Simulation summary

[DFT-r2SCAN] La3ScSn12 [#123]: enthalpy of formation = -0.47 eV/atom
[r²SCAN+U] CrSb(PO4)2 [P21/m]: Cr 3d orbital occupancy per atom = 4.0, Cr 3d-band center vs. VBM (occupied states) = -2.21 eV, Sb 5s orbital occupancy per atom = 1.7, Sb 5s-band center vs. VBM (occupied states) = -5.67 eV, Sb 5p orbital occupancy per atom = 1.3, Sb 5p-band center vs. VBM (occupied states) = -4.62 eV